First-principles data

## Be1 O5 Sm2 Sr1 (space group No. 40)
r2SCAN results
remark: 4f moments left out
net moment: 0.0 μB per atom

## Ac1 Pt2 Sn2 (space group No. 11)
r2SCAN results
density: 12.03 g/cm³
energy above competing phases: -72 meV/atom
cohesive energy: 5.27 eV/atom
states at Fermi level: 0.48 per eV per atom

## As3 Ti4 (space group No. 220)
PBEsol+DMFT at 600 K with a fixed double counting, paramagnetic results
paramagnet's gap by DMFT: 0.0 eV
mass enhancement by DMFT: 1.2
electronic heat capacity coefficient γ by DMFT, per formula unit: 19.0 mJ/(mol K²)
largest instantaneous local moment along one axis by DMFT: 1.66 μB
paramagnet's largest lasting local moment along one axis by DMFT: 0.2 μB

## C4H2S4 (space group No. 1)
HSE06 results
calculated least direct gap: 1.34 eV

## Au6 Co8 Sn13 Th13 (space group No. 146)
r2SCAN results
energy of formation: -0.6 eV per atom

## Mo2FeB (space group Cmcm)
r2SCAN results
net moment: 0.0 μB per atom

## ordered GeTe0.75Se0.25 (space group No. 160)
r2SCAN+rVV10 results
energy of formation: -0.1 eV per atom

## Ca1 Ge1 Te4 Tl2 (space group No. 121)
r2SCAN+rVV10 results
density: 6.57 g/cm³
cohesive energy: 3.24 eV/atom